First-principles data

Compound	Space group	Case	Functional	Result
CaRuNiGa2	I-4m2	-	LDA	density of states within about 0.2 eV of the Fermi level 0.323 states/eV per atom
In3Y3SeS5	No. 8	-	PBEsol	longitudinal speed of sound in a polycrystal 3.794 km/s; transverse speed of sound in a polycrystal 2.131 km/s; elastic Debye temperature 241.1 K
intermetallic TaNbW6	No. 65	neutral interstitial C, simulation box of 32 atoms	HSE06	density of states within about 0.4 eV of the Fermi level 0.321 states/eV per atom
TiSi3TaC5	No. 156	neutral vacant Ti site, supercell size: 40 atoms, reference: pure elements	PBEsol	defect formation energy 5.95 eV
Ca2IrCuN	P4/mmm	neutral Cu interstitial, 30-atom cell	PBEsol	density of states within about 0.4 eV of the Fermi level 0.359 states/eV per atom
Mo5Se8Te2	-	Sc atom occupying a Mo lattice site (site 4 of 5) in a sheet, dopant: Sc, 20%	PBEsol	work function 5.29 eV
strontium copper germanide SrCuGe	No. 194	(11-20) face, 8.3 Å thick film	PBEsol	density of states within about 0.2 eV of the Fermi level 0.957 states/eV per atom
CsSrBiBr6	P312	neutral Bi-on-Br antisite, 27-atom cell	EV93	net spin moment of the cell 2.001 μB; largest spin moment on one atom 0.875 μB